First-principles data

Crystal	Case	Functional	Remark	Adsorbate binding energy Eb (more negative = stronger binding) [eV]
GaMe3 adsorbed on α-cristobalite SiO2(101) with 4.9 Si-CH3 per nm²	molecular adsorption, coverage 0.61 nm⁻²	HSE06-D3//r²SCAN+rVV10	not checked against measurements	-0.47